DFT results

Au3NbSe2Te2 (space group Cmm2) was studied in DFT-HSE06, where its volume per atom equals 29.8 Å³ per atom.
Within DFT (LDA), Ca2SeTe (space group R-3m) is found to have a volume per atom of 27.1 Å³ per atom.